Simulation summary

crystal; system; functional; remark; result
an antiparallel bilayer of MgBr2 on SnSe2 sliding from AbC AcB to AbC BaC stacking; sites lettered from the bottom, anions in capitals, strained to a common lattice; rev-vdW-DF2; not checked against measurements; "lattice constant 3.836 Å; change in the electrostatic potential step (vacuum above minus below) -13.1 mV; switchable 2D polarization (half the magnitude of the change in the vertical dipole per area) 0.058 pC/m"
a bilayer of HfSSe (Se-Hf-S from the bottom) on HfSSe (S-Hf-Se from the bottom) sliding from AbC AcB to AbC BaC stacking; sites lettered from the bottom, anions in capitals; rev-vdW-DF2; not checked against measurements; "lattice constant (fixed at the lone layer's) 3.675 Å; change in the electrostatic potential step (vacuum above minus below) -169.4 mV; switchable 2D polarization (half the magnitude of the change in the vertical dipole per area) 0.750 pC/m; 2D elastic constant C11 of one layer 77.6 N/m; 2D elastic constant C12 of one layer 14.8 N/m"
two-layer stack of MgCl2 over GaS in parallel orientation with interlayer slip from AbbA BcA to AbbA CaB; stacking sequence read from the bottom up, capital letters denote anions, lattice-matched by strain; LDA; not checked against measurements; "lattice constant 3.541 Å; change in the electrostatic potential step (vacuum above minus below) 0.9 mV; switchable 2D polarization (half the magnitude of the change in the vertical dipole per area) 0.004 pC/m; sliding barrier (out of AbbA BcA stacking) 10.12 meV per unit cell; sliding barrier per area (out of AbbA BcA stacking) 0.932 meV/Å²; sliding barrier (out of AbbA CaB stacking) 9.33 meV per unit cell"
a bilayer of ZrSSe (S-Zr-Se from the bottom) on SnSe2 sliding from AbC AbC to AbC BcA stacking; sites lettered from the bottom, anions in capitals, strained to a common lattice; rev-vdW-DF2; not checked against measurements; "lattice constant 3.772 Å; change in the electrostatic potential step (vacuum above minus below) 21.0 mV; switchable 2D polarization (half the magnitude of the change in the vertical dipole per area) 0.093 pC/m"
bilayer of BiTeI (Te-Bi-I from the bottom) on BiTeI (I-Bi-Te from the bottom) sliding from AcB CbA to AcB AcB stacking; site order: bottom to top, uppercase = anion; LDA; not checked against measurements; "lattice constant (fixed at the lone layer's) 4.281 Å; sliding barrier (out of AcB AcB stacking) 63.97 meV per unit cell; sliding barrier per area (out of AcB AcB stacking) 4.030 meV/Å²; sliding barrier (out of AcB CbA stacking) 12.48 meV per unit cell; peak interlayer shear stress (out of AcB AcB stacking) 773 MPa"
an antiparallel bilayer of GaSe-type AlS sliding from AbbA BaaB to AbbA CbbC stacking; sites lettered from the bottom, anions in capitals; LDA; not checked against measurements; "lattice constant (fixed at the lone layer's) 3.513 Å; sliding barrier (out of AbbA BaaB stacking) 13.11 meV per unit cell; sliding barrier per area (out of AbbA BaaB stacking) 1.227 meV/Å²; sliding barrier (out of AbbA CbbC stacking) 8.00 meV per unit cell; peak interlayer shear stress (out of AbbA BaaB stacking) 275 MPa"
HfSSe (Se-Hf-S from the bottom) on SnS2 bilayer as its top layer slides from the AbC AcB into the AbC BaC stacking; stacking sequence read from the bottom up, capital letters denote anions, lattice-matched by strain; rev-vdW-DF2; not checked against measurements; "lattice constant 3.675 Å; change in the electrostatic potential step (vacuum above minus below) -137.1 mV; switchable 2D polarization (half the magnitude of the change in the vertical dipole per area) 0.607 pC/m"
ZrSSe(S-Zr-Se)/ZrSe2 on sliding AbC AbC → AbC BcA, ZrSSe on top and its atoms listed from the bottom; stacking sequence read from the bottom up, capital letters denote anions, lattice-matched by strain; r²SCAN+rVV10; not checked against measurements; "lattice constant 3.761 Å; biaxial strain of the ZrSe2 layer -0.80 %; biaxial strain of the ZrSSe (S-Zr-Se from the bottom) layer 0.75 %; magnitude of the electrostatic potential step across a lone ZrSSe layer on this lattice 0.086 V; change in the electrostatic potential step (vacuum above minus below) -59.9 mV; switchable 2D polarization (half the magnitude of the change in the vertical dipole per area) 0.265 pC/m"